Simulation summary

At the DFT (r2SCAN) level, the Nb-Ir-Zn compound NbIrZn [P-62m] shows an average Bader volume of Nb of 13.4 Å^3, an average Bader volume of Ir of 20.0 Å^3 and an average Bader volume of Zn of 12.3 Å^3. At the DFT (r2SCAN) level, Er2Au2In [P4/mbm] shows an average Bader volume of Er of 15.8 Å^3, an average Bader volume of Au of 27.2 Å^3 and an average Bader volume of In of 27.1 Å^3. At the DFT (r2SCAN) level, the Fe-Pd compound FePd8 [I4/mmm] shows an average Bader volume of Fe of 10.5 Å^3 and an average Bader volume of Pd of 15.2 Å^3. At the DFT (r2SCAN) level, the Mg-Rh-Pt-In compound MgRhPtIn [F-43m] shows an average Bader volume of Mg of 5.2 Å^3, an average Bader volume of Rh of 20.2 Å^3, an average Bader volume of Pt of 23.7 Å^3 and an average Bader volume of In of 15.0 Å^3. According to r2SCAN+rVV10, C4H8F4O2Te [C2/c] has an average Bader volume of C of 7.4 Å^3, an average Bader volume of H of 6.2 Å^3, an average Bader volume of O of 11.8 Å^3, an average Bader volume of Te of 14.1 Å^3 and an average Bader volume of F of 14.9 Å^3. According to DFT (r2SCAN), the manganese tin antimonide MnSnSb [Fmmm] has an average Bader volume of Mn of 13.8 Å^3, an average Bader volume of Sn of 24.7 Å^3 and an average Bader volume of Sb of 26.4 Å^3. At the r2SCAN+rVV10 level, the cesium rubidium lanthanum chloride Cs2RbLaCl6 [C2/m] shows an average Bader volume of Cs of 41.3 Å^3, an average Bader volume of Rb of 27.5 Å^3, an average Bader volume of La of 20.5 Å^3 and an average Bader volume of Cl of 38.4 Å^3. At the DFT (r2SCAN) level, the manganese cobalt germanide Mn2CoGe [Imm2] shows an average Bader volume of Mn of 11.6 Å^3, an average Bader volume of Co of 12.8 Å^3 and an average Bader volume of Ge of 16.4 Å^3. At the r2SCAN+U level, the copper magnesium manganese oxide CuMg30MnO32 [P4/mmm] shows an average Bader volume of Cu of 9.0 Å^3, an average Bader volume of Mg of 4.5 Å^3, an average Bader volume of Mn of 8.8 Å^3 and an average Bader volume of O of 14.0 Å^3. At the DFT (r2SCAN) level, the Ni-Pt compound NiPt [Pm] shows an average Bader volume of Ni of 10.4 Å^3 and an average Bader volume of Pt of 16.2 Å^3. According to DFT (r2SCAN), the Cu-Au-Ga compound Cu4AuGa [Pmmn] has an average Bader volume of Cu of 11.8 Å^3, an average Bader volume of Au of 18.5 Å^3 and an average Bader volume of Ga of 12.6 Å^3. According to DFT (r2SCAN), Ba1 Hg1 O7 P2 [P-1] has an average Bader volume of Ba of 24.0 Å^3, an average Bader volume of Hg of 18.3 Å^3, an average Bader volume of P of 2.9 Å^3 and an average Bader volume of O of 15.1 Å^3. According to r2SCAN+rVV10, the barium cadmium antimonide Ba2Cd2Sb3 [C2/m] has an average Bader volume of Ba of 29.0 Å^3, an average Bader volume of Cd of 25.0 Å^3 and an average Bader volume of Sb of 42.8 Å^3. At the r2SCAN+rVV10 level, Nb1 Ni2 Se1 Te2 [P2_1/m] shows an average Bader volume of Ni of 12.6 Å^3, an average Bader volume of Nb of 13.9 Å^3, an average Bader volume of Te of 31.6 Å^3 and an average Bader volume of Se of 26.7 Å^3. At the r2SCAN+rVV10 level, the rubidium lutetium manganese selenide RbLuMnSe3 [Cmcm] shows an average Bader volume of Rb of 28.0 Å^3, an average Bader volume of Lu of 14.5 Å^3, an average Bader volume of Mn of 13.9 Å^3 and an average Bader volume of Se of 36.5 Å^3. At the r2SCAN+rVV10 level, C24H36N10Ni [P-1] shows an average Bader volume of Ni of 11.2 Å^3, an average Bader volume of C of 9.4 Å^3, an average Bader volume of N of 12.5 Å^3 and an average Bader volume of H of 6.4 Å^3. At the r2SCAN+rVV10 level, the cesium lithium tin bromide CsLiSnBr6 [P312] shows an average Bader volume of Cs of 39.4 Å^3, an average Bader volume of Li of 3.8 Å^3, an average Bader volume of Sn of 14.6 Å^3 and an average Bader volume of Br of 39.3 Å^3. According to r2SCAN+rVV10, As1 Cs1 H2 [Pmmn] has an average Bader volume of Cs of 42.1 Å^3, an average Bader volume of As of 41.6 Å^3 and an average Bader volume of H of 11.2 Å^3. At the DFT (r2SCAN) level, the titanium tantalum boride TiTaB4 [Immm] shows an average Bader volume of Ti of 8.3 Å^3, an average Bader volume of Ta of 11.3 Å^3 and an average Bader volume of B of 8.3 Å^3. At the DFT (r2SCAN) level, the iron aluminum silicide Fe3Al2Si [P-3m1] shows an average Bader volume of Fe of 15.1 Å^3, an average Bader volume of Al of 4.7 Å^3 and an average Bader volume of Si of 12.5 Å^3. At the DFT (r2SCAN) level, the manganese nickel germanide MnNi12Ge3 [P4/mmm] shows an average Bader volume of Mn of 10.0 Å^3, an average Bader volume of Ni of 10.9 Å^3 and an average Bader volume of Ge of 12.4 Å^3. According to DFT (r2SCAN), the Sc-Rh-Cu-Al compound Sc2RhCuAl4 [Amm2] has an average Bader volume of Sc of 11.7 Å^3, an average Bader volume of Rh of 32.9 Å^3, an average Bader volume of Cu of 25.5 Å^3 and an average Bader volume of Al of 12.8 Å^3. At the DFT (r2SCAN) level, the Rh-Be compound Rh5Be7 [Immm] shows an average Bader volume of Rh of 21.3 Å^3 and an average Bader volume of Be of 2.3 Å^3. According to r2SCAN+rVV10, Li3SbSe4 [I-42m] has an average Bader volume of Li of 3.8 Å^3, an average Bader volume of Sb of 22.6 Å^3 and an average Bader volume of Se of 41.2 Å^3.